NaInSe2 (R-3m) | PBEsol | hole conductivity effective mass (directional harmonic mean): 0.576 mₑ | Voigt–Reuss–Hill shear modulus: 25.14 GPa | E_Hill: 62.87 GPa | c11: 88.20 GPa | c12: 29.81 GPa
Na2HgS2 (I4/mmm) | PBEsol+D3 (remark: doubtful) | hole conductivity effective mass (directional harmonic mean): 1.094 mₑ